## RbIrSe2 (R3m), cell parameters taken from KIrSe2
TM results
computed bandgap energy: 1.09 eV

## SrAl2Te4 (I422)
ωB97X results
computed bandgap energy: 6.29 eV

## HfZr2WN4 (P2/m)
LDA results
computed bandgap energy: 0.00 eV

## Be2SeTe (I-42d), +2.25% biaxial strain in the (100) plane
B3PW91 results
computed bandgap energy: 3.23 eV

## PtSeTe (P-3m1), uniaxial strain ε = -2.25% along [1-100]
HSE06+D3(BJ) results
computed bandgap energy: 0.00 eV

## Tl2PtBr4Cl2 (I4/mmm)
evGW0@r2SCAN results
computed bandgap energy: 3.23 eV

## V3Cu2 (I4/mmm), pressure: 4 GPa
HISS results
computed bandgap energy: 0.00 eV

## V3Pd4 (P6/mmm)
PBEsol results
computed bandgap energy: 0.00 eV

## InGa2P3 (Cmc21), +2.4% (100) biaxial strain, out-of-plane dimension fixed
PBEsol results
computed bandgap energy: 0.77 eV

## V3Mo5 (P4/mmm), pressure: 12 GPa
HSE12s+SOC results
computed bandgap energy: 0.00 eV

## Mg6ZnAl (Pm-3)
N12-SX results
computed bandgap energy: 0.00 eV

## HgBe3S2Se2 (Pmm2), under biaxial strain of +0.8% in the (001) plane
HISS results
computed bandgap energy: 2.82 eV

## Ca2PtGaO6 (R-3), at 12 GPa
HSE06 results
computed bandgap energy: 0.00 eV

## Mo2In3Sb (Fmm2)
PBEsol results
computed bandgap energy: 0.00 eV

## Ti6SnPb (Amm2)
r2SCAN+SOC results
computed bandgap energy: 0.00 eV

## Ta2BeCo3 (R-3m), cell parameters taken from Ta2BeNb3
HSE06 results
computed bandgap energy: 0.00 eV